First-principles data

Within HSE06 with spin–orbit coupling, hole-type charge carriers in Ca2YBiO6 [R3, rhombohedral] (remark: The holes are so heavy that they may hop rather than move in bands, which the calculation assumes) is found to have a S (600 K, doping 1e+18 cm⁻³) of 879 uV/K, a S (600 K, doping 1e+19 cm⁻³) of 681 uV/K, a S (600 K, doping 1e+20 cm⁻³) of 482 uV/K and a S (600 K, doping 1e+21 cm⁻³) of 284 uV/K.
cuspidine (Ca4Si2O7F2) was studied in r2SCAN with HSE06 band edges (remark: only lower bounds), where its p-type pinning level above the valence band edge equals 1.47 eV.
AlSe [P63/mmc] was studied in HSE06 with spin–orbit coupling, where its 900 K thermoelectric power (TEP) without doping equals -119 uV/K.
MnNi2 [Cmcm] was studied in r2SCAN with spin–orbit coupling, where its orbital moment of Mn for a-axis magnetisation equals 0.014 μB and its orbital magnetic moment of manganese with spins along c equals 0.015 μB.
The Mössbauer signal from 189Os nuclei in Fr4OsO4 [I4/m, tetragonal] was studied in r2SCAN+rVV10, where its signed quadrupole coupling constant (QCC) of Os equals 21.27 mm/s, its osmium electric field gradient (Vzz) equals 29.9 ×10²¹ V/m² and its ηQ(Os) equals 0.00.
Within HSE06 with spin–orbit coupling, GaN/In0.25Al0.75N on Mg0.0625Zn0.9375O(0001) (remark: the electron barrier from the first layer into the second missed its lab check) is found to have a conduction band lineup (second layer measured from the first layer) of 0.110 eV.
ordered GeTe0.5Se0.5 [Pm, monoclinic] was studied in r2SCAN+rVV10, where its Ge root mean square displacement (1D RMSD) at 0 K equals 0.049 angstrom, its Te root mean square displacement (1D RMSD) at 0 K equals 0.040 angstrom and its Se root mean square displacement (1D RMSD) at 0 K equals 0.048 angstrom.
Co2Ir [Cmcm, orthorhombic] was studied in r2SCAN with spin–orbit coupling, where its orbital magnetic moment of iridium with spins along c equals 0.094 μB and its μ_orb of Ir (spins ∥ b) equals 0.083 μB.
Hole-type charge carriers in Ruddlesden–Popper Ba3Sn2O7 was studied in HSE06 with spin–orbit coupling, where its peak thermoelectric power factor per relaxation time at room temperature equals 21 ×10¹⁰ W/(m K² s), its peak thermoelectric power factor per relaxation time at 600 K equals 29 ×10¹⁰ W/(m K² s) and its peak thermoelectric power factor per relaxation time at 900 K equals 37 ×10¹⁰ W/(m K² s).
Within r²SCAN, Cu3Au2 [C2/m, monoclinic] is found to have a gold electric field gradient (Vzz) of -3.28 ×10²¹ V/m², a ηQ(Au) of 0.37, a magnitude of the Au quadrupole coupling constant of 43.4 MHz and a max. NQR freq. (Au) of 22.2 MHz.
Y3Mg3CuAuAl [P-6, hexagonal] was studied in r²SCAN, where its magnitude of the Au quadrupole coupling constant equals 296 MHz and its max. NQR freq. (Au) equals 148 MHz.
Within r²SCAN, the Mössbauer signal from 197Au nuclei in HfZr2Au4Sn4 [I-42m, tetragonal] is found to have an Au Mössbauer ΔEQ of 0.68 mm/s, a gold electric field gradient (Vzz) of 6.18 ×10²¹ V/m² and a ηQ(Au) of 0.49.
Within r2SCAN with spin–orbit coupling, Pd2MnSn [P4/mmm] is found to have an orbital magnetic moment of manganese with spins along c of 0.016 μB and an orbital moment of Mn for a-axis magnetisation of 0.011 μB.
BaPtAl2 [R-3m] was studied in r²SCAN, where its daylight transmission at 10 nm thickness equals 48 %.
Within r²SCAN, La2CuNiO6 [R-3, rhombohedral] is found to have a Curie transition temperature of 339 K and a paramagnetic Curie–Weiss temperature of 231 K.
GdSiI [P-3m1, trigonal] was studied in r2SCAN+rVV10, where its daylight transmission at 10 nm thickness equals 56 %.
PbTe(110) on an InGaP2(112) [zincblende (110)] substrate was studied in r2SCAN+rVV10 with HSE06 band edges (remark: this method missed its lab check), where its valence band lineup (film measured from the substrate) equals 0.14 eV and its conduction band lineup (film measured from the substrate) equals -1.44 eV.
Within r2SCAN+U+rVV10, HgFe2Cl8 [C2/m, monoclinic] is found to have a mercury electric field gradient (Vzz) of -5.91 ×10²¹ V/m², a ηQ(Hg) of 0.04, a magnitude of the Hg quadrupole coupling constant of 55.3 MHz and a max. NQR freq. (Hg) of 27.7 MHz.
Within r²SCAN, the 193Ir Mössbauer spectrum of Nb14MoIr [P4/mmm] is found to have an Ir Mössbauer ΔEQ of 0.06 mm/s, an iridium electric field gradient (Vzz) of 0.37 ×10²¹ V/m² and a ηQ(Ir) of 0.00.
YMnRuP2 [I-4m2, tetragonal] was studied in r2SCAN with spin–orbit coupling, where its m_orb(Mn) for M ∥ [1 0 0.21] equals 0.023 μB, its m_orb(Ru) for M ∥ [1 0 0.21] equals -0.002 μB, its μ_orb of Mn (spins ∥ b) equals 0.030 μB and its μ_orb of Ru (spins ∥ b) equals -0.001 μB.
Within r2SCAN with HSE06 band edges, a Sc-on-La antisite (ScLa) in La2ScAlO6 [P21/c, monoclinic] is found to have a (-1/-2) charge transition level below the CBM of 0.26 eV.
Within r²SCAN, CrRuO4 [Cmmm, orthorhombic] is found to have a Curie transition temperature of 447 K, a MFA critical temperature Tc of 583 K, a paramagnetic Curie–Weiss temperature of -310 K and an energy span of the magnon dispersion of 188 meV.
Within r²SCAN, the InAlP2(001)–Cu interface is found to have a specific interface energy γi of 1.07 J m-2.
AlN(11-20) covered by SrO(100) was studied in r2SCAN+rVV10, where its separation work equals 2.34 J m-2, its minimum atom–atom distance between film and substrate equals 1.99 angstrom and its interfacial dipole energy equals -4.33 eV.
Within r²SCAN, Bi4MgO8 [P-1] is found to have a m_pol (holes) of 2.9 m0.
Within r2SCAN+U, Ca2CoRuO6 [P-1, triclinic] is found to have a modulus of rigidity of 69.9 GPa, a modulus of elasticity in tension of 184 GPa, a negative ratio of transverse to axial strain of 0.32, a density of 4.96 g cm⁻³, a bulk modulus of elasticity of 168 GPa and a universal elastic anisotropy index of 0.38.
Within r²SCAN, MgRuIrO6 [P-31c, trigonal] is found to have an iridium electric field gradient (Vzz) of 19.1 ×10²¹ V/m².
The 197Au Mössbauer spectrum of Sc5Pd2Au [I4/mcm] was studied in r²SCAN, where its Au Mössbauer ΔEQ equals 1.27 mm/s, its gold electric field gradient (Vzz) equals 11.9 ×10²¹ V/m² and its ηQ(Au) equals 0.00.
Zr3Mn2Cu [P4/mmm, tetragonal] was studied in r²SCAN, where its Curie transition temperature equals 1030 K, its MFA critical temperature Tc equals 1290 K, its paramagnetic Curie–Weiss temperature equals 1290 K, its energy span of the magnon dispersion equals 400 meV, its magnon stiffness constant D equals 1080 meV Å² and its A_exch equals 18 pJ/m.
Within r2SCAN with spin–orbit coupling, Cs3PbMn2Cl9 [P-3m1, trigonal] is found to have a MCA constant of 0.0010 MJ/m³ and a magnetic anisotropy energy (MAE) of 0.0013 meV per magnetic atom.
Within GW (G0W0 from r2SCAN), BaYCuS3 [Cmcm, orthorhombic] is found to have a computed band gap of 2.47 eV.
Ca6PN2 [C2/m, monoclinic] was studied in r²SCAN, where its electron population outside the atomic regions per formula unit equals 0.72.